{"compound": "CrPS₄ (chromium thiophosphate)", "space_group": "#12", "system": "sheet, 2-layer", "method": "LDA", "E_vac − E_CBM [eV]": 5.29}
{"compound": "Ti₂N₂FBr", "space_group": "#25", "system": "sheet, thickness 1 layer", "method": "PBE+D3(BJ)", "remark": "doubtful", "E_vac − E_CBM [eV]": 5.95}
{"compound": "monoclinic zirconia (001)", "system": "5.2-Å-thick slab", "method": "LDA", "E_vac − E_CBM [eV]": 3.54, "lab value": "ZrO2 (phase not stated): electron affinity 2.07 eV"}
{"compound": "WSeTe", "space_group": "#164", "system": "sheet, 4-layer", "method": "LDA", "E_vac − E_CBM [eV]": 3.72}
{"compound": "In3AlGaN2As3", "space_group": "Cm", "system": "(010) surface, 5.8 Å film", "method": "PBE", "E_vac − E_CBM [eV]": 4.37}
{"compound": "RbAgHfTe3", "space_group": "P21/m", "system": "(001) surface, 10.0 Å film", "method": "PW91", "E_vac − E_CBM [eV]": 4.23}
{"compound": "ordered Si₀.₅Ge₀.₂₅Sn₀.₂₅ (112̄0)", "space_group": "#160", "system": "slab thickness 8.1 Å, H-passivated", "method": "PBEsol", "E_vac − E_CBM [eV]": 3.53}
{"compound": "Al3NPSb", "space_group": "Cm", "system": "(010) surface, 3.6 Å film", "method": "r2SCAN", "E_vac − E_CBM [eV]": 3.63}
{"compound": "2H-copper gallium oxide (101̄0)", "space_group": "#194", "system": "12.7-Å-thick slab", "method": "LDA", "E_vac − E_CBM [eV]": 4.48}
{"compound": "KO₃Cl phase II (112̄0)", "space_group": "#160", "system": "17.1-Å-thick slab", "method": "LDA", "E_vac − E_CBM [eV]": 1.26}
{"compound": "BiSb₃Te₂Se₄", "system": "sheet", "method": "PBE", "remark": "doubtful", "E_vac − E_CBM [eV]": 4.89}
{"compound": "BiSbSeTe₂", "space_group": "#12", "system": "sheet, 2-layer", "method": "PBE+D3(BJ)", "E_vac − E_CBM [eV]": 4.47}
{"compound": "MgInAlO₄ (112̄0)", "space_group": "#160", "system": "8.2-Å-thick slab", "method": "PBEsol", "E_vac − E_CBM [eV]": 3.87}
{"compound": "Sc₂O₃ (scandium oxide)", "space_group": "#167", "system": "(0001) facet, 9.4-Å-thick slab", "method": "PBE", "E_vac − E_CBM [eV]": 3.99}
{"compound": "ordered HgS₀.₅Se₀.₅ (101̄0)", "space_group": "#186", "system": "11.3-Å-thick slab", "method": "PBE", "E_vac − E_CBM [eV]": 5.14}
{"compound": "ZnSiN₂ (zinc silicon nitride)", "space_group": "#156", "system": "(112̄0) facet, 7.7-Å-thick slab", "method": "PBE", "E_vac − E_CBM [eV]": 4.17}
{"compound": "diamond cubic silicon (001)", "system": "slab thickness 16.3 Å, H-passivated", "method": "PW91", "E_vac − E_CBM [eV]": 4.00}
{"compound": "GaAl₂PAs₂ (100)", "space_group": "#119", "system": "4.0-Å-thick slab", "method": "HSE06@PBE", "E_vac − E_CBM [eV]": 3.40}
{"compound": "ordered In₀.₅Ga₀.₅As₀.₅Sb₀.₅ (112̄0)", "space_group": "#160", "system": "8.8-Å-thick slab", "method": "PBE", "E_vac − E_CBM [eV]": 3.97}
{"compound": "ordered ZnS₀.₅Se₀.₅ (112̄0)", "space_group": "#156", "system": "7.9-Å-thick slab", "method": "PBE", "E_vac − E_CBM [eV]": 3.69}
{"compound": "GaAlNP (112̄0)", "space_group": "#156", "system": "7.0-Å-thick slab", "method": "PBE", "E_vac − E_CBM [eV]": 4.20}
{"compound": "ordered Sn₀.₅Ge₀.₅O₂ (110)", "space_group": "#109", "system": "9.4-Å-thick slab", "method": "HSE06@PBE", "E_vac − E_CBM [eV]": 6.28}
{"compound": "HgS", "space_group": "P63mc", "system": "(10-10) surface, 7.2 Å film", "method": "LDA", "E_vac − E_CBM [eV]": 4.76}
{"compound": "ScTeCl", "system": "Si atom occupying a Sc lattice site in a sheet, doped with 14.3% silicon, biaxially strained in-plane by +1%", "method": "PBEsol", "remark": "doubtful", "E_vac − E_CBM [eV]": 4.24}